First-principles data

orthorhombic Pt3SiGe [Cmcm, No. 63] by PW91 (remark: doubtful: it includes the strain energy of another functional's geometry) => energy of mixing from Pt3Ge2 and Pt3Si2 in the Cmcm structure -15.53 meV/atom